Simulation summary

Within DFT-r2SCAN, Sr6MgPd [Amm2] is found to have an absolute value of the nuclear quadrupole coupling constant of palladium of 76.7 MHz and a maximum palladium nuclear quadrupole resonance (NQR) frequency of 23.0 MHz. Within DFT-r2SCAN, intermetallic Sr2AuZn7 [P-4m2, No. 115] is found to have an absolute value of the nuclear quadrupole coupling constant of gold of 143 MHz and a maximum gold nuclear quadrupole resonance (NQR) frequency of 71.3 MHz. Within DFT-r2SCAN, intermetallic RbAu2In2 [C2/m, No. 12] is found to have an absolute value of the nuclear quadrupole coupling constant of gold of 358 MHz and a maximum gold nuclear quadrupole resonance (NQR) frequency of 179 MHz. Within DFT-r2SCAN, intermetallic La3NiAu [C2/m, No. 12] is found to have an absolute value of the nuclear quadrupole coupling constant of gold of 258 MHz and a maximum gold nuclear quadrupole resonance (NQR) frequency of 136 MHz.